* WMo3 (space group Fm-3m), dilute Ti solute: r²SCAN solution energy of Ti on the Mo site -1.03 eV, Mo-site substitutional solution enthalpy of Ti at solute saturation -0.21 eV, relaxation volume of Ti on the Mo site -0.4 Å³, Ti–vacancy binding energy for Ti on the Mo site -0.18 eV